| crystal | space group | case | method | remark | result |
|---|---|---|---|---|---|
| bulk Janus 2H-MoSSe | - | biaxially strained by +2% in the (0001) plane | rev-vdW-DF2 | - | calculated direct band gap 1.359 eV |
| niggliite (PtSn) | - | - | PET-OMAD-S (machine-learned potential) | without LO-TO splitting | highest-frequency Γ mode without LO–TO splitting 187 cm-1 |
| ZrTiC | No. 160 | - | r2SCAN meta-GGA | - | volume 15.2 Å³ per atom |
| AgGaSn | No. 160 | - | DFT (PBE) | - | volume 21.9 Å³ per atom |